Calculated properties

* CsPdF3 in I4/mcm, no spin: r2SCAN+rVV10 volumetric mass density 5.78 g cm⁻³, cohesive energy 3.70 eV per atom, total DOS at the Fermi energy 0.107 per eV per atom